formula  case  functional  remark  energy of the proposed path's top relative to the gas-phase reactant [eV]
reaction O2* → 2 O* on Ru(0001) precovered with 2.9 tmm per nm²  1.02 nm² cell, tmm: trimethylenemethane  r2SCAN+rVV10//rev-vdW-DF2  the same calculation in rev-vdW-DF2 missed its lab check on clean surfaces' barriers; any barrier to entering the layer is left out; no saddle, as the path falls straight to the products; the top lies below the separated reactants or products  -2.35
decomposition of Al(CH<sub>3</sub>)<sub>3</sub>* to Al(CH<sub>3</sub>)<sub>2</sub>* + CH<sub>3</sub>* on the (110) face of NiAl terminated by both aluminum and nickel and carrying 12.8 Al adatoms per square nanometer  surface cell area 0.94 nm²  rev-vdW-DF2  this method missed its lab check on clean surfaces' barriers; no saddle, as the path falls straight to the products; a reactant or product has no intact minimum  -1.03
I2* → 2 I* on Al/Sc-terminated Al<sub>3</sub>Sc(111)  -  rev-vdW-DF2  this method missed its lab check; no saddle, as the path falls straight to the products; a reactant or product has no intact minimum  -1.72
RhH(PF<sub>3</sub>)<sub>4</sub>* dissociation into RhH(PF<sub>3</sub>)<sub>3</sub>* and PF<sub>3</sub>* on Rh(111)  -  rev-vdW-DF2  this method missed its lab check; no saddle was found on the path  -1.23
reaction H2* → 2 H* on N-terminated ε-TaN(10-11)  -  r2SCAN+rVV10//rev-vdW-DF2  the same calculation in rev-vdW-DF2 missed its lab check; it probably has a faster way to split; no saddle, as the path falls straight to the products; a reactant or product has no intact minimum  -0.69
H–I bond cleavage in adsorbed HI, leaving H* and I*, on HfN(100) with mixed Hf/N termination  -  optB88-vdW//rev-vdW-DF2  the same calculation in rev-vdW-DF2 missed its lab check; probably too high; no saddle, as the path falls straight to the products; a reactant or product has no intact minimum  -0.68
elementary step BH<sub>2</sub>I* + * → BH<sub>2</sub>* + I* on Mo(111)  -  rev-vdW-DF2  this method missed its lab check; no saddle was found on the path; a reactant or product has no intact minimum  -0.60
the reaction Si2H6* → SiH3SiH2* + H* on Ir(111) precovered with 7.8 F per nm²  1.03 nm² cell  RPBE//rev-vdW-DF2  no saddle was found on the path; a reactant or product has no intact minimum; further bonds break past the saddle  -0.07